Crystal & Symmetry & Case & Functional & Remark & Result & expt. \\
\hline
magnesium sulfide & P6$_3$mc, no. 186 & P63mc starting geometry & r²SCAN & - & lattice constant a 4.000 Å; lattice constant c 52.15 Å; density 2.073 g/cm³; mean distance to the nearest neighbour 2.447 Å; shortest distance from Mg to another atom 2.443 Å & MgS (Fm-3m): density 2.68 g/cm³ (pycnometry) \\
LiCdI$_3$ & C2/m, no. 12 & - & ωB97X & - & calculated band gap 7.99 eV & - \\
Ga5BN5P & Cm & - & PET-MAD-S 1.6 (machine-learned potential) & without LO-TO splitting & top optical phonon 879 cm-1 & - \\
Pb$_3$Se$_4$ & C2/m, no. 12 & - & PET-OMAD-S (machine-learned potential) & - & energy of formation -0.29 eV/atom & - \\